Computed values

InCuAl2O4 in P-6m2, no. 187, using the InCuGa2O4 cell parameters by DFT-PBE -> mean distance to the closest neighbouring atom 2.011 Å, average nearest-neighbor distance at the 6-coordinate Al site 1.996 Å
Li8TiO6 in P6_3cm, no. 185, using the Li8SiO6 cell parameters by DFT (LDA) -> mean distance to the closest neighbouring atom 1.841 Å, average nearest-neighbor distance at the 4-coordinate Ti site 1.789 Å
In2Au3Sn2 in C2/m, no. 12, using the In2Cu3Sn2 cell parameters by DFT-PBE -> mean distance to the closest neighbouring atom 2.774 Å, average nearest-neighbor distance at the 6-coordinate Au site 2.808 Å
YSc4N5 in C2/m, no. 12, (010) biaxial strain, ε∥ = -4.5%, ε⊥ = 0 by DFT-PBE -> mean distance to the closest neighbouring atom 2.167 Å, d_min(Y–first shell) 2.262 Å, longest Y–neighbour distance in the first coordination sphere 2.309 Å
BaLaTi2O6 in Fm-3m, no. 225, +3.38% shear, axes [001] and [110] by DFT (LDA) -> mean distance to the closest neighbouring atom 2.106 Å, d_min(La–first shell) 2.727 Å, longest La–neighbour distance in the first coordination sphere 2.793 Å
Sn2PbSi in Pmm2, no. 25, (001) biaxial strain, ε∥ = +1.5%, ε⊥ = 0 by DFT-PBE -> mean distance to the closest neighbouring atom 2.777 Å, d_min(Si–first shell) 2.719 Å, longest Si–neighbour distance in the first coordination sphere 2.783 Å
ordered W0.75Mo0.25Se2 in P-6m2, no. 187, using the W3MoS8 cell parameters by rVV10 -> mean distance to the closest neighbouring atom 2.532 Å, average nearest-neighbor distance at the 3-coordinate Se site 2.532 Å
Ta2Al in P4_2/mnm, no. 136, using the V2Al cell parameters by DFT-PBE -> mean distance to the closest neighbouring atom 2.477 Å, mean distance between the Ta site and its first-shell neighbors 2.789 Å